Randomly placed P atoms on Al sites in Al3Sc (Pm-3m) (2.9 per 100 lattice sites, or 4% of the Al sites, atoms at rest, averaged over directions) was studied in r²SCAN + Kubo-Greenwood on PBEsol geometries (remark: over 15% unsure, as the sampled cells differ), where its residual (zero-temperature) resistivity equals 19.7 μΩ-cm and its residual resistivity per unit defect concentration equals 6.8 μΩ cm per % of sites.